DFT results

LuCuO$_2$ (#166) / HSE06 hybrid DFT / net magnetization: 0.00 μB per atom
Ga2SbP (P-4m2) / HSE06 hybrid DFT / theoretical E$_g$ (direct): 0.83 eV